Simulation summary

We ran ωB97X-D3(BJ) on CoH(PF3)3 + SiH4 → CoH2(SiH3)(PF3)3 (gas phase, oxidative addition) and found that its Hirshfeld charge on Co in the product is -0.26 e.